Computed values

Calculations on CHf4N3 (#221) with PBE (remark: doubtful) yield a density of states within about 0.4 eV of the Fermi energy of 0.254 states/eV per atom.